DFT results

[r²SCAN] Fe2 Ir1 (C2/m, #12): 44 component of the elastic stiffness tensor in Voigt notation = 134 GPa, 55 component of the elastic stiffness tensor in Voigt notation = 96.1 GPa, 66 component of the elastic stiffness tensor in Voigt notation = 142 GPa, 15 component of the elastic stiffness tensor in Voigt notation = -59.7 GPa, 25 component of the elastic stiffness tensor in Voigt notation = -7.0 GPa, 35 component of the elastic stiffness tensor in Voigt notation = 61.0 GPa